First-principles data

[B(C₆H₅O₇)(OH)]⁻ in aqueous solution, tetrahedral, singlet, ligand bound by 1 alcohol O and 2 carboxyl O, protonated at carboxyl O; ligand, in any protonation state: citrate; ωB97M-V/SMD//B3LYP-D4 with no outer waters; Wiberg bond order from B to the ligand's alcohol O: 0.72; lowest Wiberg bond order from B to the ligand's carboxyl O: 0.62; highest Wiberg bond order from B to the ligand's carboxyl O: 0.68; Wiberg bond order from B to hydroxide: 0.93